am-HfO₂ with a surface OH concentration of 6.7 per nm², C atom (bonded to H, N and C; one of 2 alike) of intact adsorbed pyridine, coverage 0.84 per nm² | HSE06 ΔSCF on r²SCAN+rVV10 geometries (remark: its lab check passed, but had no case like this; one small patch, and a learned potential made the glass) | C 1s binding energy (referenced to the vacuum level of the adsorbate-free surface, calibrated to one measured line) 290.61 eV
amorphous Si₃N₄ (NH₂: 4.3 nm⁻², NH: 4.3 nm⁻²), C atom (bonded to 3 H and C) of intact adsorbed MeCHO, coverage 0.86 per nm² | HSE06 ΔSCF on r²SCAN+rVV10 geometries (remark: its lab check passed, but had no case like this; one small patch, and a learned potential made the glass; the surface is metastable, as it has a lower form; at best metastable, as a reacted form is lower) | C 1s binding energy (referenced to the vacuum level of the adsorbate-free surface, calibrated to one measured line) 289.23 eV
clean Mo(110) surface, C atom (in C2H6Al; bonded to 3 H and Al) of the adsorbed product of the step AlMe3 → AlMe2* + Me*, coverage 0.89 per nm² | PBEsol ΔSCF on r²SCAN+rVV10 geometries (remark: its lab check passed, but had no case like this; the product may have lower forms) | C 1s binding energy (referenced to the Fermi level, calibrated to one measured line) 283.41 eV
H/Si(100)-(2×1) (1 ML, one H per dimer atom), C atom (in C5H3F6O2; bonded to 2 C and O) of reacted hexafluoroacetylacetone (enol) (turned into C5H3F6O2 (with H from the slab, on Si)), coverage 0.85 per nm² | HSE06 ΔSCF on r²SCAN+rVV10 geometries (remark: its lab check passed, but had no case like this; other products may be lower) | C 1s binding energy (referenced to the vacuum level of the adsorbate-free surface, calibrated to one measured line) 291.73 eV
CH₃-terminated α-cristobalite SiO₂(101) (4.9 Si-CH₃/nm²), surface C atom (bonded to 3 H and Si; 0.5 Å below the surface's top heavy atom; one of 4 alike) | r²SCAN ΔSCF on r²SCAN+rVV10 geometries (remark: its lab check passed, but had no case like this) | vacuum-referenced C 1s core-level binding energy calibrated against one experimental peak 289.20 eV
bare RuAl(110), C atom (bonded to 3 H and N) of intact adsorbed MeNH2, coverage 1.00 per nm² | r²SCAN ΔSCF on r²SCAN+rVV10 geometries (remark: its lab check passed, but had no case like this) | C 1s binding energy (referenced to the Fermi level, calibrated to one measured line) 286.01 eV
clean amorphous InGaZnO₄, C atom (bonded to 3 H and C; one of 3 alike) of intact adsorbed dicobalt hexacarbonyl tert-butylacetylene, coverage 0.86 per nm² | r²SCAN ΔSCF on r²SCAN+rVV10 geometries (remark: its lab check passed, but had no case like this; one small patch, and a learned potential made the glass) | C 1s binding energy (referenced to the vacuum level of the adsorbate-free surface, calibrated to one measured line) 290.28 eV
clean Ir(111) surface, C atom (in C6H5CoO; bonded to H, 2 C and Co; one of 5 alike) of the adsorbed product of the step CoCp(CO)2 → Co(C5H5)(CO)* + CO*, coverage 0.98 per nm² | RPBE ΔSCF on r²SCAN+rVV10 geometries (remark: its lab check passed, but had no case like this; the product may have lower forms) | C 1s binding energy (referenced to the Fermi level, calibrated to one measured line) 284.07 eV
clean Co(0001) surface, C atom (in CH3; bonded to 3 H, and to 3 Co of the surface; one of 2 alike) of reacted AlMe3 (split into CH3Al (on Co) and 2 × CH3 (on Co)), coverage 1.19 per nm² | PBEsol ΔSCF on r²SCAN+rVV10 geometries (remark: its lab check passed, but had no case like this; other products may be lower) | C 1s binding energy (referenced to the Fermi level, calibrated to one measured line) 284.01 eV
bare Ru(0001), C atom (bonded to 3 H and Si; one of 3 alike) of intact adsorbed SiMe3Cl, coverage 0.99 per nm² | RPBE ΔSCF on r²SCAN+rVV10 geometries (remark: its lab check passed, but had no case like this; at best metastable, as a reacted form is lower) | C 1s binding energy (referenced to the Fermi level, calibrated to one measured line) 284.25 eV
bare CoSi₂(111) slab whose topmost trilayer is Si–Co–Si, C atom (bonded to H and 2 C; one of 2 alike) of intact adsorbed thiophene, coverage 0.91 per nm² | r²SCAN ΔSCF on r²SCAN+rVV10 geometries (remark: its lab check passed, but had no case like this) | C 1s binding energy (referenced to the Fermi level, calibrated to one measured line) 284.23 eV
AlN(101̄0) (clean surface), C atom (in C5H7O2; bonded to 2 C and O) of reacted acetylacetone (enol) (split into C5H7O2 (on Al and N) and H (on N)), coverage 1.08 per nm² | HSE06 ΔSCF on r²SCAN+rVV10 geometries (remark: its lab check passed, but had no case like this; other products may be lower) | C 1s binding energy (referenced to the vacuum level of the adsorbate-free surface, calibrated to one measured line) 290.34 eV
gaseous tris(N,N'-diisopropylformamidinato)indium (In(iPr-fmd)3), C atom (bonded to H and 2 N; one of 3 alike), isolated molecule | HSE06 ΔSCF on r²SCAN+rVV10 geometries (remark: its lab check passed, but lacked some of these elements) | vacuum-referenced C 1s core-level binding energy calibrated against one experimental peak 291.46 eV | ΔBE(C 1s) vs. gas-phase CH₄ (reference C bonded to 4 H) 0.62 eV
gaseous diethylamine (HNEt2), C atom (bonded to 2 H, N and C; one of 2 alike), isolated molecule | r²SCAN ΔSCF on r²SCAN+rVV10 geometries | vacuum-referenced C 1s core-level binding energy calibrated against one experimental peak 291.25 eV | ΔBE(C 1s) vs. gas-phase CH₄ (reference C bonded to 4 H) 0.41 eV | initial-state term of ΔE_B(C 1s) relative to C attached to 4 H in CH₄ gas 1.10 eV | final-state relaxation contribution to the C 1s chemical shift from carbon bonded to 4 hydrogen atoms in the free CH₄ molecule -0.69 eV
clean Al(111) surface, C atom (in C8H10O2Ru; bonded to O and Ru; one of 2 alike) of the adsorbed product of the step Ru(dmbd)(CO)3 → Ru(dmbd)(CO)2* + CO* (dmbd = 2,3-dimethylbutadiene), coverage 0.91 per nm² | RPBE ΔSCF on r²SCAN+rVV10 geometries (remark: its lab check passed, but had no case like this; the product may have lower forms) | C 1s binding energy (referenced to the Fermi level, calibrated to one measured line) 286.42 eV
clean Rh(111) surface, C atom (bonded to H and 2 C, and to Rh of the surface; one of 2 alike) of intact adsorbed thiophene, coverage 1.01 per nm² | RPBE ΔSCF on r²SCAN+rVV10 geometries (remark: its lab check passed, but had no case like this; at best metastable, as a reacted form is lower) | C 1s binding energy (referenced to the Fermi level, calibrated to one measured line) 284.51 eV
gaseous trimethyl(trimethylphosphine)gold (AuMe3(PMe3)), C atom (bonded to 3 H and P; one of 3 alike), isolated molecule | PBEsol ΔSCF on r²SCAN+rVV10 geometries (remark: its lab check passed, but lacked some of these elements) | vacuum-referenced C 1s core-level binding energy calibrated against one experimental peak 290.82 eV | ΔBE(C 1s) vs. gas-phase CH₄ (reference C bonded to 4 H) -0.02 eV
clean W(110) surface, C atom (in C8H13Pt; bonded to 3 H and Pt, and to W of the surface) of reacted Pt(MeCp)Me3 (split into C8H13Pt (on W) and CH3 (on W)), coverage 0.88 per nm² | PBEsol ΔSCF on r²SCAN+rVV10 geometries (remark: its lab check passed, but had no case like this; other products may be lower) | C 1s binding energy (referenced to the Fermi level, calibrated to one measured line) 284.00 eV
clean Pt(111) surface, C atom (in CO; bonded to O, and to 3 Pt of the surface) of the adsorbed product of the step Ru(dmbd)(CO)3 → Ru(dmbd)(CO)2* + CO* (dmbd = 2,3-dimethylbutadiene), coverage 0.94 per nm² | PBEsol ΔSCF on r²SCAN+rVV10 geometries (remark: its lab check passed, but had no case like this; the program warned about the relaxation's electronic state; the product may have lower forms) | C 1s binding energy (referenced to the Fermi level, calibrated to one measured line) 285.90 eV
gaseous triisopropoxyborane (B(OiPr)3), C atom (bonded to H, O and 2 C; one of 3 alike), isolated molecule | r²SCAN ΔSCF on r²SCAN+rVV10 geometries | vacuum-referenced C 1s core-level binding energy calibrated against one experimental peak 291.91 eV | ΔBE(C 1s) vs. gas-phase CH₄ (reference C bonded to 4 H) 1.07 eV | initial-state term of ΔE_B(C 1s) relative to C attached to 4 H in CH₄ gas 1.98 eV | final-state relaxation contribution to the C 1s chemical shift from carbon bonded to 4 hydrogen atoms in the free CH₄ molecule -0.91 eV
hydroxylated monoclinic ZrO₂(1̄11) surface (4.5 bridging OH/nm²), C atom (bonded to H and 2 C; one of 3 alike) of intact adsorbed pyridine, coverage 0.75 per nm² | r²SCAN ΔSCF on r²SCAN+rVV10 geometries (remark: its lab check passed, but had no case like this) | C 1s binding energy (referenced to the vacuum level of the adsorbate-free surface, calibrated to one measured line) 290.36 eV
clean Cu(111) surface, C atom (bonded to 3 H and C) of intact adsorbed acetic acid, coverage 1.14 per nm² | RPBE ΔSCF on r²SCAN+rVV10 geometries (remark: the hole is probably overscreened in this small cell; a charge-transfer final state, so the main line may lie higher) | C 1s binding energy (referenced to the Fermi level, calibrated to one measured line) 286.19 eV
gaseous (3-aminopropyl)triethoxysilane (APTES), C atom (bonded to 3 H and C; one of 3 alike), isolated molecule | HSE06 ΔSCF on r²SCAN+rVV10 geometries | vacuum-referenced C 1s core-level binding energy calibrated against one experimental peak 290.29 eV | ΔBE(C 1s) vs. gas-phase CH₄ (reference C bonded to 4 H) -0.55 eV
bare NiSi(010), in the setting Pnma, whose b is the shortest axis, C atom (in C2H5; bonded to 3 H and C; one of 2 alike) of reacted GaEt3 (split into C2H5Ga (on Ni) and 2 × C2H5 (on Si)), coverage 0.89 per nm² | PBEsol ΔSCF on r²SCAN+rVV10 geometries (remark: its lab check passed, but had no case like this; the thin slab distorts; the surface is metastable, as it has a lower form; other products may be lower) | C 1s binding energy (referenced to the Fermi level, calibrated to one measured line) 284.39 eV
hydroxylated α-Al₂O₃(0001) slab carrying 15.3 bridging OH groups per square nanometer of surface, C atom (in C8H8O2Ru; bonded to H, 2 C and Ru; C-C 1.41 to 1.45 Å, C-Ru 2.19 Å; one of 2 alike) of the adsorbed product of the step Ru(chd)(CO)3 → Ru(chd)(CO)2* + CO (chd = 1,3-cyclohexadiene), coverage 0.73 per nm² | HSE06 ΔSCF on r²SCAN+rVV10 geometries (remark: its lab check passed, but had no case like this; the product may have lower forms) | C 1s binding energy (referenced to the vacuum level of the adsorbate-free surface, calibrated to one measured line) 289.32 eV
TiN(100) (clean surface), C atom (bonded to O, and to Ti of the surface) of intact adsorbed CO, coverage 0.86 per nm² | RPBE ΔSCF on r²SCAN+rVV10 geometries (remark: its lab check passed, but had no case like this) | C 1s binding energy (referenced to the Fermi level, calibrated to one measured line) 285.51 eV
clean C54-TiSi₂(001), C atom (in CO; bonded to O, and to 2 Si and Ti of the surface) of reacted CoCp(CO)2 (split into C5H5Co (on Si and Ti), CO (on Ti) and CO (on Si and Ti)), coverage 0.64 per nm² | RPBE ΔSCF on r²SCAN+rVV10 geometries (remark: its lab check passed, but had no case like this; the thin slab distorts; the surface is metastable, as it has a lower form; other products may be lower) | C 1s binding energy (referenced to the Fermi level, calibrated to one measured line) 283.84 eV